{"compound": "Al4Te2SeS", "system": "two-dimensional structure", "method": "HSE06@PBE", "calculated Eg^dir [eV]": 2.054}